{"formula": "S-MgCuAl2", "case": "lithium-on-copper substitution (Li_{Cu}), 25% Li doping", "xc": "r2SCAN", "D(E) averaged from about 0.4 eV below to about 0.4 eV above EF [states/eV per atom]": 0.257}
{"formula": "Li2RhGa", "sg": "F-43m", "case": "palladium-on-rhodium substitution (Pd_{Rh}), substituted fraction x = 1/8", "xc": "r2SCAN", "D(E) averaged from about 0.4 eV below to about 0.4 eV above EF [states/eV per atom]": 0.326}
{"formula": "TaWMo2", "sg": "P2/m", "case": "Ti substituting for W, 12.5% Ti", "xc": "r2SCAN", "D(E) averaged from about 0.4 eV below to about 0.4 eV above EF [states/eV per atom]": 0.469}
{"formula": "YB6", "sg": "Pm-3m", "case": "neutral Y vacancy, 28-atom cell", "xc": "SCAN", "D(E) averaged from about 0.4 eV below to about 0.4 eV above EF [states/eV per atom]": 0.057}